* O_i near the SiO2/4H-SiC(1-100) interface, bonded to 1 C + 1 Si at q = +2 and to 3 Si at q = -2, 4H-SiC, 1.8 Å from interface 2: HSE06 (remark: one site in one model; one charge is only metastable; includes a wider rearrangement of the stack; the defect moves or rebonds away from this site; this method missed its lab check) defect level (+1/0) above EV of a-SiO2 1.99 eV, separation between the amorphous SiO2 conduction-band edge and the +1/0 trap level, EC − Et 5.48 eV, 0/-1 CTL referenced to the 4H-SiC VBM 5.12 eV, EC − E(0/-1) for 4H-SiC -1.98 eV, defect level (0/-1) above EV of a-SiO2 7.61 eV, separation between the amorphous SiO2 conduction-band edge and the 0/-1 trap level, EC − Et -0.14 eV
* monoclinic ZrO2 (P21/c), hafnium-nitrogen pair (Hf_Zr–N_O), q = +4, 3-coordinate O site, point group C1: RPBE at r²SCAN's lattice average N–O bond length over 2 bonds to the defect N 1.371 Å
* Sn on Zn's site near the interface of amorphous Al2O3 on amorphous InGaZn4O7, 2.7 Å into the amorphous InGaZn4O7 from interface 2, at a site bonded to 4 O: HSE06 (remark: one site in one model; one charge is only metastable; the glass itself may hold the carrier; this method missed its lab check) defect level (+2/+1) above EV of a-InGaZn4O7 3.13 eV, separation between the amorphous InGaZn4O7 conduction-band edge and the +2/+1 trap level, EC − Et -0.66 eV, defect level (+2/+1) above EV of a-Al2O3 3.31 eV, separation between the amorphous Al2O3 conduction-band edge and the +2/+1 trap level, EC − Et 2.13 eV
* aminated monoclinic HfO2(001) with surface densities of 3.8 bridging NH2/nm² and 3.8 bridging OH/nm², band of the wag of NH2 bonded to two Hf (mixed with the twist of NH2 bonded to two Hf; one mode per cell) at the reacting site before the step N-H* + SiMe3(NMe2) → N-SiMe3* + HNMe2, slab model with a cell area of 1.1 nm²: PBEsol (remark: not checked against measurements) IR intensity per cell with the field normal to the surface 1.5 km/mol